transition-state theory on ωB97M-V//r²SCAN+rVV10 gives tricarbonyl(trimethylenemethane)ruthenium adsorbed on a full inhibitor layer of (tert-butyl)(dimethylamino)dimethylsilane (bound by SiMe2(tBu)(NMe2) + H* → SiC6H15* + C2H7N; 2.1 per nm²) on amorphous SiO₂ film surface with an areal OH density of 4.1/nm² (lateral cell area: 1.45 nm²) (remark: not checked against measurements; one patch of a glass that a learned potential made; the slab has a lower form; with estimated vibrations) an Ea(molecular desorption, 250 °C) in the Arrhenius rate law of 0.62 eV, a log10(k_des/s⁻¹) for molecular desorption at 150 °C of 10.1, a log10(k_des/s⁻¹) for molecular desorption at 250 °C of 11.5 and a log10(k_des/s⁻¹) for molecular desorption at 350 °C of 12.5.
transition-state theory on ωB97M-V//r²SCAN+rVV10 gives butanal adsorbed on β-Si₃N₄(0001) surface with OH and NH densities of 6.0 and 6.0 nm⁻², respectively (lateral cell area: 1.50 nm²) (remark: not checked against measurements; the slab has a lower form) an Ea(molecular desorption, 250 °C) in the Arrhenius rate law of 0.68 eV, a log10(k_des/s⁻¹) for molecular desorption at 150 °C of 8.7, a log10(k_des/s⁻¹) for molecular desorption at 250 °C of 10.2, a log10(k_des/s⁻¹) for molecular desorption at 350 °C of 11.2 and a log10(k_des/s⁻¹) for molecular desorption at 450 °C of 12.0.
transition-state theory on r²SCAN+rVV10 predicts that hexanethiol adsorbed on clean TiN (100) facet (lateral cell area: 1.16 nm²) (remark: not checked against measurements; crowded by its periodic images) has an Ea(molecular desorption, 250 °C) in the Arrhenius rate law of 1.22 eV, a log10 of the attempt frequency for molecular desorption in s⁻¹ at 250 °C of 18.5, a log10(k_des/s⁻¹) for molecular desorption at 150 °C of 3.9, a log10(k_des/s⁻¹) for molecular desorption at 250 °C of 6.7, a log10(k_des/s⁻¹) for molecular desorption at 350 °C of 8.6 and a log10(k_des/s⁻¹) for molecular desorption at 450 °C of 9.9.
transition-state theory on r²SCAN+rVV10 predicts that (cyclopentadienyl)tris(dimethylamido)hafnium adsorbed on a full inhibitor layer of trichloro(propyl)silane (bound by Si(nPr)Cl3 + H* → SiC3H7Cl2* + HCl; 2.5 per nm²) on amorphous HfO2 with 6.7 OH per nm² (1.19 nm² cell) (remark: not checked against measurements; one patch of a glass that a learned potential made; with estimated vibrations) has an Ea(molecular desorption, 250 °C) in the Arrhenius rate law of 0.67 eV, a log10 of the attempt frequency for molecular desorption in s⁻¹ at 250 °C of 19.1, a log10(k_des/s⁻¹) for molecular desorption at 150 °C of 11.1 and a log10(k_des/s⁻¹) for molecular desorption at 250 °C of 12.6.
transition-state theory on optB88-vdW//r²SCAN+rVV10 predicts that tetrakis(dimethylamido)hafnium adsorbed on a full inhibitor layer of benzenethiol (bound by PhSH → C6H5* + S* + ½ H2; 1.9 per nm²), less one molecule per cell, on bare Ru(0001) (1.57 nm² cell) (remark: not checked against measurements; with estimated vibrations) has an Ea(molecular desorption, 250 °C) in the Arrhenius rate law of 1.60 eV, a log10(k_des/s⁻¹) for molecular desorption at 150 °C of 4.5, a log10(k_des/s⁻¹) for molecular desorption at 250 °C of 8.2 and a log10(k_des/s⁻¹) for molecular desorption at 350 °C of 10.7.
transition-state theory on r²SCAN+rVV10 predicts that isopropoxodimethylaluminium adsorbed on a full inhibitor layer of acetic acid (bound by AcOH + OH* → C2H3O2* + H2O; 5.4 per nm²) on amorphous Al₂O₃ film surface with an areal OH density of 7.2/nm² (lateral cell area: 1.11 nm²) (remark: not checked against measurements; one patch of a glass that a learned potential made; the reference layer relaxed to a lower form; the slab has a lower form; with estimated vibrations) has an Ea(molecular desorption, 250 °C) in the Arrhenius rate law of 1.44 eV, a log10 of the attempt frequency for molecular desorption in s⁻¹ at 250 °C of 22.8, a log10(k_des/s⁻¹) for molecular desorption at 150 °C of 5.6, a log10(k_des/s⁻¹) for molecular desorption at 250 °C of 8.9 and a log10(k_des/s⁻¹) for molecular desorption at 350 °C of 11.1.
transition-state theory on rev-vdW-DF2//r²SCAN+rVV10 predicts that MoF6 adsorbed on a full inhibitor layer of acetic acid (bound by AcOH → C2H3O2* + ½ H2; 7.4 per nm²), less one molecule per cell, on W (110), bare (lateral cell area: 1.48 nm²) (remark: not checked against measurements; each molecule is taken to wait as the bound ion; the adsorbed precursor is ionized, so this holds only at about one per cell; with estimated vibrations) has an Ea(molecular desorption, 400 °C) in the Arrhenius rate law of 1.44 eV, a log10(k_des/s⁻¹) for molecular desorption at 250 °C of 1.4, a log10(k_des/s⁻¹) for molecular desorption at 400 °C of 4.6 and a log10(k_des/s⁻¹) for molecular desorption at 550 °C of 6.5.
transition-state theory on optB88-vdW//r²SCAN+rVV10 gives MoF6 adsorbed on bare Cu(111) (0.88 nm² cell) (remark: not checked against measurements) an Ea(molecular desorption, 250 °C) in the Arrhenius rate law of 0.95 eV, a log10(k_des/s⁻¹) for molecular desorption at 150 °C of 4.1, a log10(k_des/s⁻¹) for molecular desorption at 250 °C of 6.3, a log10(k_des/s⁻¹) for molecular desorption at 350 °C of 7.7 and a log10(k_des/s⁻¹) for molecular desorption at 450 °C of 8.7.
transition-state theory on optB88-vdW//r²SCAN+rVV10 gives bis(cyclopentadienyl)dimethylhafnium adsorbed on amorphous Ta₂O₅ film surface with an areal OH density of 4.7/nm² (lateral cell area: 1.27 nm²) (remark: not checked against measurements; one patch of a glass that a learned potential made; the slab has a lower form) an Ea(molecular desorption, 250 °C) in the Arrhenius rate law of 1.35 eV, a log10(k_des/s⁻¹) for molecular desorption at 150 °C of 2.6, a log10(k_des/s⁻¹) for molecular desorption at 250 °C of 5.7, a log10(k_des/s⁻¹) for molecular desorption at 350 °C of 7.7 and a log10(k_des/s⁻¹) for molecular desorption at 450 °C of 9.2.
transition-state theory on r²SCAN+rVV10 predicts that Mo(C6H6)2 adsorbed on a full inhibitor layer of bis(dimethylamino)dimethylsilane (bound by SiMe2(NMe2)2 → SiC6H17N2* + ½ H2; 2.0 per nm²) on Mo (110), bare (lateral cell area: 1.54 nm²) (remark: not checked against measurements; a structure isn't fully relaxed; with estimated vibrations) has an Ea(molecular desorption, 250 °C) in the Arrhenius rate law of 0.58 eV, a log10 of the attempt frequency for molecular desorption in s⁻¹ at 250 °C of 16.4, a log10(k_des/s⁻¹) for molecular desorption at 150 °C of 9.5, a log10(k_des/s⁻¹) for molecular desorption at 250 °C of 10.9 and a log10(k_des/s⁻¹) for molecular desorption at 350 °C of 11.7.
transition-state theory on HSE06-D3(BJ)//r²SCAN+rVV10 gives tetrakis(dimethylamido)hafnium adsorbed on a full inhibitor layer of trimethoxy(propyl)silane (bound by Si(nPr)(OMe)3 + H* → SiC5H13O2* + CH4O; 2.3 per nm²), less one molecule per cell, on monoclinic ZrO₂(1̄11), hydroxylated (4.5 bridging OH per nm²) (lateral cell area: 1.33 nm²) (remark: not checked against measurements; with estimated vibrations) an Ea(molecular desorption, 250 °C) in the Arrhenius rate law of 2.36 eV, a log10(k_des/s⁻¹) for molecular desorption at 150 °C of -2.9, a log10(k_des/s⁻¹) for molecular desorption at 250 °C of 2.4 and a log10(k_des/s⁻¹) for molecular desorption at 350 °C of 6.1.
transition-state theory on HSE06-D3(BJ)//r²SCAN+rVV10 gives MoO2Cl2 adsorbed on native cobalt oxide, modelled as wurtzite CoO(0001) with 5.7 bridging OH/nm² (lateral cell area: 1.40 nm²) (remark: not checked against measurements; includes a rearrangement of the surface) an Ea(molecular desorption, 250 °C) in the Arrhenius rate law of 2.98 eV, a log10(k_des/s⁻¹) for molecular desorption at 150 °C of -17.9, a log10(k_des/s⁻¹) for molecular desorption at 250 °C of -11.1, a log10(k_des/s⁻¹) for molecular desorption at 350 °C of -6.5 and a log10(k_des/s⁻¹) for molecular desorption at 450 °C of -3.2.